CaLaRh2 [P4/mmm] | vdW-DF-cx | mean density of states in a window of roughly ±0.4 eV centred on EF: 0.445 states/eV per atom